crystal  symmetry  system  method  remark  result
lone Al adatom on an Ta-doped Al(111) surface (1/4 of top-layer sites substituted)  -  -  transition-state theory on r2SCAN+rVV10  not checked against measurements; the added element's arrangement is assumed; the prefactor is assumed, and may be tenfold off  rate per path of exchange with a surface atom (25 °C) 1100 s⁻¹; rate per path of exchange with a surface atom (100 °C) 81000 s⁻¹; rate per path of exchange with a surface atom (250 °C) 1e+07 s⁻¹; rate per path of exchange with a surface atom (400 °C) 1.6e+08 s⁻¹
a-InGaZnO (In:Ga:Zn = 5:1:3)  -  H atom (of a hydroxyl; nearest O at 1.006 and 1.66 Å; its O has Zn at 2.04 Å (which has 4 O), In at 2.17 Å (5 O), In at 2.25 Å (6 O)) at interstitial H (charge -1; as a hydroxyl; nearest metals Zn at 2.7 Å, In at 2.8 Å, In at 2.8 Å, In at 2.8 Å and Zn at 2.9 Å)  HSE06 on r2SCAN geometries  such values missed their lab check, which had only other elements; a learned potential made the glass; it may ionize in a larger cell; metals trap two of the electrons, and in HSE06 such forms are almost never as stable as charge +1; includes a lasting rearrangement of the glass  quadrupole coupling C_Q of ²H 0.180 MHz; field-gradient asymmetry η 0.03
gaseous Au(OH)⁻  -  doublet, anion of: hydroxogold  ωB97X-D3(BJ)  -  Hirshfeld charge on the Au atom -0.51 e; Hirshfeld charge on the hydroxo ligand -0.50 e; Hirshfeld spin population on the Au atom 0.82; Hirshfeld spin population on the hydroxo ligand 0.18
AlN(0001), with NH2 on three in four of the top Al atoms and NH3 on the rest  -  band of the N-H stretch of hydrogen-bonded NH2 bonded to Al (3 modes per cell), 1.0 nm² cell  PBEsol  not checked against measurements; the slab has an unscreened polarization field  infrared intensity (per cell, field normal to the surface) 0.1 km/mol
MgO  Fm-3m  Ag on Mg's site, charge -1, no free-carrier scattering, 1e20 defects/cm³  PBEsol (partly with r2SCAN force constants) + T-matrix and Boltzmann transport  the same calculation in r2SCAN missed its lab check on dopants that give free carriers; the defect's scattering is probably a little low  lattice thermal conductivity at 300 K (free paths limited by boundaries to 20 nm) 16.9 W/(m K); lattice thermal conductivity at 300 K (free paths limited by boundaries to 100 nm) 25.9 W/(m K); lattice thermal conductivity at 300 K (free paths limited by boundaries to 1000 nm) 33.1 W/(m K)
SiMe3(NHSiMe3) adsorbed on hydroxylated rutile SnO2(110), with 4.7 terminal OH and 4.7 bridging OH per nm²  -  coverage 0.78 per nm², intact  RPBE-D3//r2SCAN+rVV10  not checked against measurements; depends on the slab's thickness  adsorption energy (negative if bound) -0.77 eV
acetone adsorbed on amorphous SiO2 with 4.1 F per nm²  -  coverage 0.69 per nm², intact  r2SCAN+rVV10  one small patch, and a learned potential made the glass; the surface is metastable, as it has a lower form; at best metastable, as a reacted form is lower in r2SCAN+rVV10  net Bader charge on the adsorbate 0.01 e; vacuum level shift on adsorption -0.32 eV
gas-phase dipolar dissociation e⁻ + Pt(CO)₂(PF₃) → Pt(CO)(PF₃)⁻ + CO⁺ + e⁻  -  -  B2GP-PLYP-D3(BJ)//ωB97X-D3(BJ)  not checked against measurements  thermochemical threshold energy at 0 K 14.26 eV
Ru(0001) with 8.9 F per nm² on its terrace  -  etch step *RuF4 + *F → RuF5(g) (the Ru is an adatom, and takes F from the terrace), 1.01 nm² cell  RPBE//r2SCAN+rVV10  not checked against measurements; the open-shell product is less sure  reaction energy (to the separated products) 0.84 eV; desorption energy of the gaseous product 1.17 eV
clean Si(001)-(2×1) with a single substitutional Sn in the top layer, at the nearest equivalent site not directly bonded to the reaction site  -  reaction AsH3(g) → AsH2* + H* (dissociative adsorption) at the two atoms of one dimer (bare Si and bare Si), 2.36 nm² cell  r2SCAN+rVV10  not checked against measurements  reaction energy (from the separated reactants to the product) -2.46 eV
substitutional N on the O site in amorphous In-Ga-O (In:Ga = 3:1)  -  at an O site originally bonded to Ga at 1.85 Å, In at 2.17 Å, In at 2.31 Å, In at 2.32 Å, Fermi level at the conduction band minimum, against ½N2 and ½O2  HSE06  a learned potential made the glass; not checked against measurements, and a related check on crystals missed; one site in one model  formation energy (charge -1) 3.83 eV
Si–Si bond rupture in aqueous medium with F⁻ as the etching species (silicon represented by the cluster SiH₂(OH)–SiF₃)  -  3 further explicit waters, etchant at 1 mol/L, associative path  r2SCAN-D4/SMD//B3LYP-D4  this method missed its lab check; the change with temperature is unreliable  log10 of the Eyring rate per bond in s⁻¹ (80 °C, 1 mol/L of etchant) 7.7
Y-substituted wurtzite GaN (33.3% cation-site substitution)  -  (0001) film at +3% biaxial strain, one quasi-random Ga32Y16N48 cell, uniform polarization reversal through the layered hexagonal structure  HSE06 on r2SCAN+rVV10 geometries  -  calculated band gap (at the transition state) 2.32 eV
zinc blende GaN doped with Zr on 12.5% of cation sites, charge-compensated by cation vacancies on 4.17% of cation sites  -  stress-free, one quasi-random Ga40Zr6N48 cell  r2SCAN+rVV10  not checked against measurements  lattice constant a 4.536 Å
reaction RhO(OH)₂(g) → RhO(OH)(g) + OH(g)  -  -  ωB97M-V//ωB97X-D3(BJ)  not checked against measurements  bond dissociation energy at 0 K 2.85 eV
free-standing HfO₂ slab (parent phase: polar orthorhombic Pca21, orientation: (001), cation layers: 6)  -  polar axis c, with 2 × (O added as a peroxide) on each face per 26 Å² cell, faces named by its polarization as cut  r2SCAN+rVV10  not checked against measurements; the film left that phase as it relaxed, and what it became depends on the search; rough  energy of a triplet state above the singlet 3.1 eV